Calculated properties

| Formula | System | Functional | Remark | XPS chemical shift ΔE_b of the O 1s level relative to its mean in the defect-free film [eV] |
|---|---|---|---|---|
| amorphous InGaZnO4 of low density (5.53 g/cm³) | O atom (of a hydroxyl; neighbours Ga at 1.94 Å (which has 5 O), In at 2.22 Å (6 O), In at 2.53 Å (6 O); H at 0.999 Å; 1.0 Å from the defect) at interstitial H (charge -1; as a hydroxyl; nearest metals In at 2.5 Å, Ga at 2.6 Å, In at 2.8 Å, In at 2.8 Å and Zn at 2.9 Å) | r²SCAN ΔSCF | a learned potential made the glass; it may ionize in a larger cell; metals trap two of the electrons, and in HSE06 such forms are almost never as stable as charge +1; without the cell's charged background, about 0.2 eV higher per unit of positive charge | 1.47 |